compound; case; theory; remark; result
the aqueous oxidation of the Ge-Si bond of Ge(GeH3)2(OH)-SiH3 (a cluster model of SiGe) by peracetic acid; 3 further explicit waters, etchant at 1 mol/L, multistep oxidation; ωB97M-V/SMD//B3LYP-D4; "this method missed its lab check; the vibrations don't confirm a saddle; ωB97M-V's barriers for Ge and SiGe are far above those from measured etch rates"; "activation free energy at 25 °C (largest rise from the reactants or any earlier minimum) 72.3 kJ mol⁻¹; log10(k_Eyring/s⁻¹) per bond at 25 °C with 1 mol/L etchant 0.1; log_10 of the per-bond second-order Eyring rate constant (M⁻¹ s⁻¹) at 25 °C in the dilute limit 0.1"
the aqueous cleavage of the Si-C bond of SiF3-CH(SiH3)2 (a cluster model of SiC or SiCO) by HF; 3 further explicit waters, etchant at 1 mol/L, associative path; ωB97M-V/SMD//B3LYP-D4; this method missed its lab check; "activation free energy at 25 °C (largest rise from the reactants or any earlier minimum) 148.4 kJ mol⁻¹; log10(k_Eyring/s⁻¹) per bond at 25 °C with 1 mol/L etchant -13.2; log_10 of the per-bond second-order Eyring rate constant (M⁻¹ s⁻¹) at 25 °C in the dilute limit -13.2"
aqueous cleavage of the Si-N bond of Si(NHSiH3)3-NH2 (a cluster model of silicon nitride) by HO2⁻ (keeping its O-O bond); 3 additional explicit water molecules, 1 M etchant, associative pathway, not the lowest path found; r²SCAN-D4/SMD//B3LYP-D4; "this method missed its lab check; ωB97M-V's Si-N barriers are far below those from measured etch rates"; activation free energy at 25 °C (largest rise from the reactants or any earlier minimum) 36.7 kJ mol⁻¹
ethylenediamine-mediated aqueous Si–N bond hydrolysis in the SiF₃-N(SiH₃)₂ cluster model of SiN_x; 3 additional explicit water molecules, 1 M etchant, associative pathway, not the lowest path found; PBE0-D3(BJ)/SMD//B3LYP-D4; "this method missed its lab check; ωB97M-V's Si-N barriers are far below those from measured etch rates"; activation free energy at 25 °C (largest rise from the reactants or any earlier minimum) 43.7 kJ mol⁻¹
Si–O bond cleavage in SiF₃-OSiH₃ (a cluster model of SiO₂) by H₂F₃⁻ in aqueous solution; 3 additional explicit water molecules, 1 M etchant, associative pathway, not the lowest path found; LC-ωPBE-D3(BJ)/SMD//B3LYP-D4; this method missed its lab check; activation free energy at 25 °C (largest rise from the reactants or any earlier minimum) 33.7 kJ mol⁻¹
aqueous cleavage of the Si-O bond of Si(OSi(OH)3)F2-OSi(OH)3 (a cluster model of SiO2) by HF with H3O⁺; 3 more waters included explicitly, 1 mol dm⁻³ etchant with its components already associated, proceeds associatively, not by the lowest path found; PBE0-D3(BJ)/SMD//B3LYP-D4; this method missed its lab check; activation free energy at 25 °C (largest rise from the reactants or any earlier minimum) 47.6 kJ mol⁻¹
aqueous cleavage of the Si-O bond of SiF-O at a corner of the cage Si4O6, whose other corners bear H (a cluster model of SiO2) by water; extra explicit H2O: 3, medium: pure water, mechanism: associative; PBE0-D3(BJ)/SMD//B3LYP-D4; this method missed its lab check; "activation free energy at 25 °C (largest rise from the reactants or any earlier minimum) 32.6 kJ mol⁻¹; log₁₀(k_TST/s⁻¹) per bond (pure H₂O, 25 °C) 7.1"
solution-phase Si–F scission by H₃PO₄ (halogen-etched silicon model cluster Si(SiH₃)₃–F, water as solvent); 3 additional explicit water molecules, 1 M etchant, associative mechanism; ωB97M-V/C-PCM//B3LYP-D4; this method missed its lab check; "activation free energy at 25 °C (largest rise from the reactants or any earlier minimum) 65.5 kJ mol⁻¹; log10(k_Eyring/s⁻¹) per bond at 25 °C with 1 mol/L etchant 1.3"
the aqueous cleavage of the Ta-O bond of TaO(OH)2-OTaO(OH)2 (a cluster model of Ta2O5) by H2PO4⁻; 3 further explicit waters, etchant at 1 mol/L, a path on which the metal first binds the new group; ωB97M-V/C-PCM//B3LYP-D4; "this method missed its lab check; rough, as its top isn't a saddle; the metal has fewer neighbors than in many solids, so may react far more easily than its film; the metal may hold too few waters; ωB97M-V's barriers on metals are below measured ones; forms with a further bridge, which can be much lower, were left out"; "activation free energy at 25 °C (largest rise from the reactants or any earlier minimum) 93.7 kJ mol⁻¹; log10(k_Eyring/s⁻¹) per bond at 25 °C with 1 mol/L etchant -3.6"
attack of NH₃(aq) that breaks the Si–N bond of Si(NH₂)₃-NHSiH₃ (a cluster representing silicon nitride); 3 additional explicit water molecules, 1 M etchant, associative mechanism; ωB97M-V/C-PCM//B3LYP-D4; "this method missed its lab check; ωB97M-V's Si-N barriers are far below those from measured etch rates"; "activation free energy at 25 °C (largest rise from the reactants or any earlier minimum) 127.5 kJ mol⁻¹; log10(k_Eyring/s⁻¹) per bond at 25 °C with 1 mol/L etchant -9.5"
Si(OH)₃-SiH₃ + HO₂⁻ reaction in water (Si–Si bond oxidation, silicon cluster model); reactants plus 2 explicit H2O, etchant conc. 1 M, multistep oxidative route; PBE0-D3(BJ)/SMD//B3LYP-D4; this method missed its lab check; "activation free energy at 25 °C (largest rise from the reactants or any earlier minimum) 31.1 kJ mol⁻¹; log10(k_Eyring/s⁻¹) per bond at 25 °C with 1 mol/L etchant 7.4"
aqueous cleavage of the Si-O bond of Si(OH)2-O in the ring Si(OH)2O(Si(OH)2O) (a cluster model of strained SiO2) by HF; 3 additional explicit water molecules, 1 M etchant, associative mechanism; r²SCAN-D4/SMD//B3LYP-D4; this method missed its lab check; "activation free energy at 25 °C (largest rise from the reactants or any earlier minimum) 18.0 kJ mol⁻¹; log10(k_Eyring/s⁻¹) per bond at 25 °C with 1 mol/L etchant 9.6"
water attack on cluster-modeled SiO₂ (SiF₃-OSiF₃) with Si-O bond rupture in aqueous solution; pure water, 3 explicit water molecules added, associative alternative to the lowest pathway identified; PBE0-D3(BJ)/SMD//B3LYP-D4; "this method missed its lab check; rough, as a constrained structure stands in for a saddle"; activation free energy at 25 °C (largest rise from the reactants or any earlier minimum) 32.6 kJ mol⁻¹
splitting by F⁻, with water as the solvent, of the Ti–N bond in the Ti(OH)₃-NH₂ cluster used to model the oxidised surface of a nitride of titanium; explicit solvation by 3 further H2O, 1 mol dm⁻³ etchant, mechanism in which the metal first coordinates the new ligand; PBE0-D3(BJ)/SMD//B3LYP-D4; "this method missed its lab check; the metal has fewer neighbors than in many solids, so may react far more easily than its film; the metal may hold too few waters; ωB97M-V's barriers on metals are below measured ones"; "activation free energy at 25 °C (largest rise from the reactants or any earlier minimum) 25.5 kJ mol⁻¹; log10(k_Eyring/s⁻¹) per bond at 25 °C with 1 mol/L etchant 8.3"
reaction in water of the OH⁻ anion with the silicon nitride model compound SiF₃-NHSi(OH)₃ to break the Si–N bond; 3 additional explicit water molecules, 1 M etchant, associative pathway, not the lowest path found; ωB97M-V/SMD//B3LYP-D4; "this method missed its lab check; ωB97M-V's Si-N barriers are far below those from measured etch rates"; activation free energy at 25 °C (largest rise from the reactants or any earlier minimum) 72.4 kJ mol⁻¹
aqueous cleavage of the Si-O bond of Si(CH(CH3)2)(OH)2-OSiH3 (a cluster model of a low-k film or a silane's monolayer) by water; extra explicit H2O: 3, medium: pure water, mechanism: associative; ωB97M-V/C-PCM//B3LYP-D4; this method missed its lab check; "activation free energy at 25 °C (largest rise from the reactants or any earlier minimum) 117.4 kJ mol⁻¹; log₁₀(k_TST/s⁻¹) per bond (pure H₂O, 25 °C) -7.8"
the aqueous cleavage of the Si-N bond of SiF3-NHSiH3 (a cluster model of silicon nitride) by HF with HCl; 3 further explicit waters, etchant at 1 mol/L, its parts already together, associative path; PBE0-D3(BJ)/SMD//B3LYP-D4; "this method missed its lab check; ωB97M-V's Si-N barriers are far below those from measured etch rates"; "activation free energy at 25 °C (largest rise from the reactants or any earlier minimum) 59.3 kJ mol⁻¹; base-10 logarithm of the per-bond Eyring rate in s⁻¹ at 25 °C and a pre-associated etchant concentration of 1 mol L⁻¹ 2.4"
ethylenediamine-assisted reaction SiH₂(GeH₃)-GeH₃ + H2O (aq, Si-Ge cleavage, SiGe cluster model); 3 additional explicit water molecules, 1 M etchant, associative mechanism; PBE0-D3(BJ)/SMD//B3LYP-D4; "this method missed its lab check; ωB97M-V's barriers for Ge and SiGe are far above those from measured etch rates"; "activation free energy at 25 °C (largest rise from the reactants or any earlier minimum) 67.7 kJ mol⁻¹; log10(k_Eyring/s⁻¹) per bond at 25 °C with 1 mol/L etchant 0.9"
aqueous oxidation of the Si-H bond of Si(SiH3)(CH3)(OH)-H (a cluster model of silicon with carbon) by peracetic acid; reactants plus 3 explicit H2O, etchant conc. 1 M, multistep oxidative route; ωB97M-V/SMD//B3LYP-D4; "this method missed its lab check; a lower path may exist"; "activation free energy at 25 °C (largest rise from the reactants or any earlier minimum) 119.4 kJ mol⁻¹; log10(k_Eyring/s⁻¹) per bond at 25 °C with 1 mol/L etchant -8.1; log_10 of the per-bond second-order Eyring rate constant (M⁻¹ s⁻¹) at 25 °C in the dilute limit -8.1"
aqueous cleavage of the Zn-O bond of Zn(OH)(H2O)2-OZn(OH)(H2O)2 (a cluster model of an oxide of In, Ga, Zn or Sn, such as IGZO or ITO) by water; pure-water hydrolysis, 3 explicit water molecules added; ωB97M-V/SMD//B3LYP-D4; "this method missed its lab check; the metal has fewer neighbors than in many solids, so may react far more easily than its film; the metal may hold too few waters; ωB97M-V's barriers on metals are below measured ones; forms with a further bridge, which can be much lower, were left out"; "activation free energy at 25 °C (largest rise from the reactants or any earlier minimum) 33.5 kJ mol⁻¹; log₁₀(k_TST/s⁻¹) per bond (pure H₂O, 25 °C) 6.9"
attack by H₂O₂, with retention of its O–O bond, that ruptures the Ge–O bond of a Ge(OH)F₂-OGe(OH)₃ cluster representing GeO₂ in aqueous medium; 3 additional explicit water molecules, 1 M etchant, associative mechanism; r²SCAN-D4/SMD//B3LYP-D4; this method missed its lab check; "activation free energy at 25 °C (largest rise from the reactants or any earlier minimum) 26.6 kJ mol⁻¹; log10(k_Eyring/s⁻¹) per bond at 25 °C with 1 mol/L etchant 8.1"
the aqueous cleavage of the Si-Si bond of Si(SiH3)F2-SiH3 (a cluster model of silicon) by HO2⁻ (keeping its O-O bond); 3 further explicit waters, etchant at 1 mol/L, associative path; PBE0-D3(BJ)/SMD//B3LYP-D4; "this method missed its lab check; rough, as its top isn't a saddle"; "activation free energy at 25 °C (largest rise from the reactants or any earlier minimum, on or off the pathway) 69.1 kJ mol⁻¹; log10(k_Eyring/s⁻¹) per bond at 25 °C with 1 mol/L etchant 0.7"
Si-Ge bond oxidation in an aqueous medium with H₂O₂ as the oxidizing agent (SiGe represented by a SiH₂(OH)-Ge(GeH₃)₃ cluster); reactants plus 3 explicit H2O, etchant conc. 1 M, multistep oxidative route; ωB97M-V/SMD//B3LYP-D4; "this method missed its lab check; ωB97M-V's barriers for Ge and SiGe are far above those from measured etch rates"; "activation free energy at 25 °C (largest rise from the reactants or any earlier minimum) 86.9 kJ mol⁻¹; log10(k_Eyring/s⁻¹) per bond at 25 °C with 1 mol/L etchant -2.4; log_10 of the per-bond second-order Eyring rate constant (M⁻¹ s⁻¹) at 25 °C in the dilute limit -2.4"
SiF₃–CH₃ + HF₂⁻(aq) (Si–C cleavage, low-k SiCOH cluster model); 3 additional explicit water molecules, 1 M etchant, associative mechanism; ωB97M-V/C-PCM//B3LYP-D4; this method missed its lab check; "activation free energy at 25 °C (largest rise from the reactants or any earlier minimum) 113.4 kJ mol⁻¹; log10(k_Eyring/s⁻¹) per bond at 25 °C with 1 mol/L etchant -7.1"
reaction in water of the OH⁻ anion with the silicon nitride model compound Si(NH₂)₂(OH)-NHSiH₃ to break the Si–N bond; 1 further explicit water, etchant at 1 mol/L, associative path; r²SCAN-D4/SMD//B3LYP-D4; "this method missed its lab check; with so few waters the separated reactants lie too high, so the etchant seems too reactive; ωB97M-V's Si-N barriers are far below those from measured etch rates"; "activation free energy at 25 °C (largest rise from the reactants or any earlier minimum) 53.5 kJ mol⁻¹; log10(k_Eyring/s⁻¹) per bond at 25 °C with 1 mol/L etchant 3.4"
the aqueous cleavage of the Ga-P bond of Ga(OH)2(H2O)-PH2 (a cluster model of GaP) by H3PO4; 3 further explicit waters, etchant at 1 mol/L, a path on which the metal first binds the new group; LC-ωPBE-D3(BJ)/SMD//B3LYP-D4; "this method missed its lab check; the metal has fewer neighbors than in many solids, so may react far more easily than its film; the metal may hold too few waters; ωB97M-V's barriers on metals are below measured ones"; "activation free energy at 25 °C (largest rise from the reactants or any earlier minimum) 58.1 kJ mol⁻¹; log10(k_Eyring/s⁻¹) per bond at 25 °C with 1 mol/L etchant 2.6"
H₃O⁺-assisted Si–O bond cleavage by HF in the low-k organosilicate cluster model Si(CH₃)₂(OH)-OSi(OH)₃ in aqueous solution; 3 more waters included explicitly, 1 mol dm⁻³ etchant with its components already associated, proceeds associatively, not by the lowest path found; r²SCAN-D4/SMD//B3LYP-D4; this method missed its lab check; activation free energy at 25 °C (largest rise from the reactants or any earlier minimum) 81.2 kJ mol⁻¹
the aqueous oxidation of the Si-Si bond of SiH3-SiH3 (a cluster model of silicon) by HO2⁻; 3 further explicit waters, etchant at 1 mol/L, an alternative to the lowest path found, multistep oxidation; ωB97M-V/SMD//B3LYP-D4; this method missed its lab check; activation free energy at 25 °C (largest rise from the reactants or any earlier minimum) 56.8 kJ mol⁻¹
the aqueous cleavage of the Ge-O bond of GeH3-OH by HF2⁻; 3 further explicit waters, etchant at 1 mol/L, associative path; ωB97M-V/C-PCM//B3LYP-D4; "this method missed its lab check; rough, as its top isn't a saddle"; "activation free energy at 25 °C (largest rise from the reactants or any earlier minimum) 64.6 kJ mol⁻¹; log10(k_Eyring/s⁻¹) per bond at 25 °C with 1 mol/L etchant 1.5"
Si-Si bond cleavage in Si(OH)₃-SiH₂OH (a cluster model of silicon) by F⁻ in aqueous solution; 3 additional explicit water molecules, 1 M etchant, associative mechanism; DLPNO-CCSD(T)/CBS//B3LYP-D4 plus ωB97M-V/SMD solvation; "this method missed its lab check; a lower path may exist"; "activation free energy at 25 °C (largest rise from the reactants or any earlier minimum) 62.9 kJ mol⁻¹; log10(k_Eyring/s⁻¹) per bond at 25 °C with 1 mol/L etchant 1.8"
NH₃-assisted Ge-Si hydrolysis step in aqueous etching of SiGe (modeled by the Ge(SiH₃)(OH)₂-SiH₃ cluster); 3 additional explicit water molecules, 1 M etchant, associative mechanism; ωB97M-V/SMD//B3LYP-D4; "this method missed its lab check; ωB97M-V's barriers for Ge and SiGe are far above those from measured etch rates"; "activation free energy at 25 °C (largest rise from the reactants or any earlier minimum) 111.4 kJ mol⁻¹; log10(k_Eyring/s⁻¹) per bond at 25 °C with 1 mol/L etchant -6.7; log_10 of the per-bond second-order Eyring rate constant (M⁻¹ s⁻¹) at 25 °C in the dilute limit -6.7"
the aqueous cleavage of the In-P bond of In(OH)2(H2O)-PH2 (a cluster model of InP) by water; no further explicit waters, etchant at 1 mol/L, hydrolysis; r²SCAN-D4/SMD//B3LYP-D4; "this method missed its lab check; a lower path may exist; the metal has fewer neighbors than in many solids, so may react far more easily than its film; the metal may hold too few waters; ωB97M-V's barriers on metals are below measured ones"; "activation free energy at 25 °C (largest rise from the reactants or any earlier minimum) 113.0 kJ mol⁻¹; log₁₀(k_TST/s⁻¹) per bond (pure H₂O, 25 °C) -7.0"